r²SCAN predicts that FeIrNi$_{2}$ (space group #59) has a Fe-3d N(E$_{F}$) per eV per Fe atom of 0.16, a Ni-3d N(E$_{F}$) per eV per Ni atom of 0.31 and an Ir-5d N(E$_{F}$) per eV per Ir atom of 0.41.
r²SCAN gives Y2Pd3Ag4 (space group C2/m) an Y-4d N(E$_{F}$) per eV per Y atom of 0.73, a Pd-4d N(E$_{F}$) per eV per Pd atom of 0.16 and an Ag-4d N(E$_{F}$) per eV per Ag atom of 0.043.
r²SCAN predicts that Ge$_{7}$MgRh$_{3}$ (space group #167) has a Rh-4d N(E$_{F}$) per eV per Rh atom of 0.18, a Ge-4s N(E$_{F}$) per eV per Ge atom of 0.040 and a Ge-4p N(E$_{F}$) per eV per Ge atom of 0.20.
r²SCAN predicts that FeMnSi$_{2}$ (space group #123) has a Mn-3d N(E$_{F}$) per eV per Mn atom of 0.92, a Fe-3d N(E$_{F}$) per eV per Fe atom of 0.36 and a Si-3p N(E$_{F}$) per eV per Si atom of 0.080.
r²SCAN predicts that Ho2OsGe2 (space group C2/m) has a Ho-5d N(E$_{F}$) per eV per Ho atom of 0.62, an Os-5d N(E$_{F}$) per eV per Os atom of 0.49, a Ge-4s N(E$_{F}$) per eV per Ge atom of 0.012 and a Ge-4p N(E$_{F}$) per eV per Ge atom of 0.16.
r²SCAN gives GaIrNi$_{14}$ (space group #38) a Ni-3d N(E$_{F}$) per eV per Ni atom of 1.13, an Ir-5d N(E$_{F}$) per eV per Ir atom of 0.75, a Ga-4s N(E$_{F}$) per eV per Ga atom of 0.12 and a Ga-4p N(E$_{F}$) per eV per Ga atom of 0.17.
r²SCAN gives Sc2PdAg (space group P4/mmm) a Sc-3d N(E$_{F}$) per eV per Sc atom of 0.85, a Pd-4d N(E$_{F}$) per eV per Pd atom of 0.20 and an Ag-4d N(E$_{F}$) per eV per Ag atom of 0.077.
r²SCAN predicts that B$_{6}$IrY$_{2}$ (space group #55) has an Y-4d N(E$_{F}$) per eV per Y atom of 0.43, an Ir-5d N(E$_{F}$) per eV per Ir atom of 0.62 and a B-2p N(E$_{F}$) per eV per B atom of 0.12.
r²SCAN predicts that B$_{2}$FeNi (space group #38) has a Fe-3d N(E$_{F}$) per eV per Fe atom of 0.55, a Ni-3d N(E$_{F}$) per eV per Ni atom of 0.29 and a B-2p N(E$_{F}$) per eV per B atom of 0.11.
r²SCAN gives CuMoPt$_{4}$ (space group #12) a Mo-4d N(E$_{F}$) per eV per Mo atom of 1.06, a Pt-5d N(E$_{F}$) per eV per Pt atom of 0.52 and a Cu-3d N(E$_{F}$) per eV per Cu atom of 0.30.
r²SCAN predicts that Cu2NiPSe4 (space group P1) has a Cu-3d N(E$_{F}$) per eV per Cu atom of 0.040, a Ni-3d N(E$_{F}$) per eV per Ni atom of 0.40, a P-3p N(E$_{F}$) per eV per P atom of 0.028 and a Se-4p N(E$_{F}$) per eV per Se atom of 0.085.
r²SCAN gives Ir$_{3}$Ru$_{3}$W$_{2}$ (space group #6) a W-5d N(E$_{F}$) per eV per W atom of 0.19, a Ru-4d N(E$_{F}$) per eV per Ru atom of 0.51 and an Ir-5d N(E$_{F}$) per eV per Ir atom of 0.32.